Calculated properties

Q: What does DD-r2SCAN give for Fe on Si's site in 3C-SiC (F-43m) (net spin 4 μB at charge 0 and 5 μB at charge -1) (remark: such values missed their lab check)?
A: The full width at half maximum of the emission band at 0 K for electron capture at charge 0 is 0.37 eV and the full width at half maximum of the emission band at 0 K for hole capture at charge -1 is 0.35 eV.